DFT results

Compound; Space group; Case; Functional; Remark; Result
hexagonal TaMoN2; P-6m2; (11-20)-oriented surface, 5.7 Å film; BEEF-vdW; -; near-Fermi-level density of states (DOS, window half-width ≈ 0.2 eV) 0.472 states/eV per atom
orthorhombic BaAuGa2; Cmcm; -; DFT (r2SCAN); -; near-Fermi-level density of states (DOS, window half-width ≈ 0.2 eV) 0.431 states/eV per atom
Nb3Au; P4/mmm; (110) surface, 11.9 Å film; r2SCAN+SOC; -; near-Fermi-level density of states (DOS, window half-width ≈ 0.2 eV) 0.872 states/eV per atom
monoclinic Y2Nb2C3; C2/m; -; WC; -; near-Fermi-level density of states (DOS, window half-width ≈ 0.2 eV) 0.511 states/eV per atom
PdSnSe3; P21/m; -; v2-sregTM; -; near-Fermi-level density of states (DOS, window half-width ≈ 0.2 eV) 0.415 states/eV per atom
tetragonal HfZr4Zn; P4/mmm; (110)-oriented surface, 4.4 Å film; DFT (r2SCAN); -; near-Fermi-level density of states (DOS, window half-width ≈ 0.2 eV) 1.268 states/eV per atom
orthorhombic ZrAsS; Immm; (100)-oriented surface, 5.4 Å film; DFT (LDA); doubtful; near-Fermi-level density of states (DOS, window half-width ≈ 0.2 eV) 0.348 states/eV per atom
tetragonal HfTaAu; P4/nmm; (100)-oriented surface, 8.6 Å film; DFT-PBEsol; -; near-Fermi-level density of states (DOS, window half-width ≈ 0.2 eV) 0.826 states/eV per atom
CaPd4In2; -; (100)-oriented slab, about 8 Å thick (on the ordered crystal's own axes); hybrid DFT (HSE06); doubtful; near-Fermi-level density of states (DOS, window half-width ≈ 0.2 eV) 0.355 states/eV per atom
double perovskite Sr2IrCuO6; -; -; PBEsol+SOC; not the ground state; "near-Fermi-level density of states (DOS, window half-width ≈ 0.2 eV) 0.884 states/eV per atom; maximum local spin moment 0.003 Bohr magnetons"
Ti2NiAl; I4/mmm; (100) surface, 6.2 Å film; DFT-PBEsol; -; near-Fermi-level density of states (DOS, window half-width ≈ 0.2 eV) 1.246 states/eV per atom
tetragonal Pt3Ag2; I4/mmm; (110)-oriented surface, 7.8 Å film; hybrid DFT (HSE06); -; near-Fermi-level density of states (DOS, window half-width ≈ 0.2 eV) 0.486 states/eV per atom